C₁₂H₁₂N₂O₂ in P2₁/c, No. 14 was studied in r2SCAN+rVV10, where its N 2p electron count per atom (filled states) equals 3.6 and its occupied N 2p band center relative to the valence band maximum equals -3.60 eV.
intermetallic Zr₆CoRh₅ in Immm, No. 71 was studied in DFT-r2SCAN, where its total magnetic moment per atom equals 0.00 μB/atom.
intermetallic Ca₂InSn₅ in Pbam, No. 55 was studied in DFT-r2SCAN, where its R at λ = 450 nm equals 81 %, its R at λ = 550 nm equals 83 %, its R at λ = 633 nm equals 82 % and its R at λ = 650 nm equals 82 %.
Within DFT-r2SCAN, intermetallic Na₂BaSr₂Sn₂ in R3̄m, No. 166 is found to have a mean Bader effective charge QB of Na of 0.74 e, a mean Bader effective charge QB of Ba of 1.16 e, a mean Bader effective charge QB of Sr of 1.24 e and a mean Bader effective charge QB of Sn of -2.56 e.
Y4CoRh in C2/c was studied in DFT-r2SCAN, where its distance between the nearest yttrium and cobalt atoms equals 2.81 Å and its distance between the nearest yttrium and rhodium atoms equals 2.83 Å.
Rb8Tl11 in R-3c was studied in DFT-r2SCAN, where its number of interstitial electrons per formula unit equals 0.09.
Y8IrIn3 in P63mc was studied in DFT-r2SCAN, where its calculated Eg^SOC equals 0.00 eV.
Within r2SCAN shifted to the HSE06 gap, NpCu₂CeO₂S₂ in P4mm, No. 99 is found to have a refractive index extrapolated to infinite wavelength of 2.53, an ion-clamped dielectric constant of 6.43, a RI at 589 nm of 2.72, a long-wavelength birefringence of 0.125, a Δn(589 nm) of 0.194 and a threshold energy for direct absorption of 1 per micrometer of 2.24 eV.
NaAgHfF₆ (sodium silver hafnium fluoride) in P3̄1c, No. 163 was studied in DFT-r2SCAN, where its volume equals 15.4 A^3/atom.
Within DFT-r2SCAN, intermetallic LaPt₃Al₂ in P6/mmm, No. 191 is found to have an Im ε_inter at ħω = 0.5 eV of 41, an Im ε_inter at ħω = 0.75 eV of 43, an Im ε_inter at ħω = 1 eV of 25, an Im ε_inter at ħω = 1.25 eV of 16, an Im ε_inter at ħω = 1.5 eV of 11 and an Im ε_inter at ħω = 2 eV of 10.
intermetallic Ba₂InSn₃ in Fmmm, No. 69 was studied in DFT-r2SCAN, where its mean Bader effective charge QB of Ba equals 1.25 e, its mean Bader effective charge QB of In equals -0.36 e and its mean Bader effective charge QB of Sn equals -0.71 e.
Within r2SCAN+rVV10, K3BSe3 in C2/c is found to have an energy separation between the two highest valence bands of 0.00 eV.
Within DFT-r2SCAN, La2ScPt3Sn4 in P-4m2 is found to have a mean imaginary part of the interband dielectric function from 800 to 2500 nm of 24.
Within DFT-r2SCAN, intermetallic La₆CoPtAu₂ in P2₁/c, No. 14 is found to have a La 5d electron count per atom (filled states) of 2.2, a centroid of the occupied La 5d PDOS (EF = 0) of -1.85 eV, a La 4f electron count per atom (filled states) of 0.2, a centroid of the occupied La 4f PDOS (EF = 0) of -1.86 eV, a Co 3d electron count per atom (filled states) of 7.9 and a centroid of the occupied Co 3d PDOS (EF = 0) of -1.85 eV.
La₆P₃SeS₂ in C2/m, No. 12 was studied in r2SCAN+rVV10, where its centroid of the occupied Se 4p PDOS (EF = 0) equals -4.17 eV, its S 3p electron count per atom (filled states) equals 4.6 and its centroid of the occupied S 3p PDOS (EF = 0) equals -4.37 eV.
NaCr₃Se₃ (sodium chromium selenide) in P6₃/m, No. 176 was studied in DFT-r2SCAN, where its formation energy equals -0.76 eV per atom.
intermetallic NiPdPt₂ in R3̄m, No. 166 was studied in DFT-r2SCAN, where its magnetization equals 0.39 T and its spin polarization of the density of states at the Fermi level equals -25 %.
Within r2SCAN shifted to the HSE06 gap, MgInGaS₄ (magnesium indium gallium sulfide) in Imma, No. 74 is found to have a refractive index extrapolated to infinite wavelength of 2.47, an ion-clamped dielectric constant of 6.12, a RI at 589 nm of 2.70, a long-wavelength birefringence of 0.014, a Δn(589 nm) of 0.072 and a threshold energy for direct absorption of 1 per micrometer of 2.06 eV.
Ti2W2C3 in C2/m was studied in DFT-r2SCAN, where its plasma energy equals 4.10 eV, its Fermi-surface rms average of vF equals 4.75 ×10⁵ m/s, its bulk resistivity × electron mean free path equals 14.8 ×10⁻¹⁶ Ω m², its minimum plasma energy ħω_p equals 3.31 eV, its largest principal plasma frequency equals 4.53 eV and its figure of merit ρλ along the optimal transport axis equals 12.4 ×10⁻¹⁶ Ω m².
Within DFT-r2SCAN, intermetallic NdMgSn in I4/mmm, No. 139 is found to have a bulk modulus B0 of 58 GPa.
intermetallic AgAu₂Sn₆ in C2/m, No. 12 was studied in DFT-r2SCAN, where its N(EF) with SOC equals 0.30 per eV per atom.
Within DFT-r2SCAN, intermetallic Sc₂MgIr₃ in Cmmm, No. 65 is found to have an electric field gradient Vzz at Sc of 0.33 ×10²¹ V/m², an electric field gradient asymmetry η at the scandium nucleus of 0.46, a modulus of the scandium nuclear quadrupole coupling e²Qq/h of 1.78 MHz, a highest nuclear quadrupole resonance frequency of scandium of 0.374 MHz, an electric field gradient Vzz at Mg of -0.27 ×10²¹ V/m² and an electric field gradient asymmetry η at the magnesium nucleus of 0.18.
MnPa₆Br₁₅ (manganese protactinium bromide) in Im3̄m, No. 229 was studied in r2SCAN+U+rVV10, where its N(EF) with SOC equals 0.54 per eV per atom.
K₂GdCl₅ (potassium gadolinium chloride) in Pnma, No. 62 was studied in r2SCAN+rVV10, where its total magnetic moment per atom equals 0.88 μB/atom.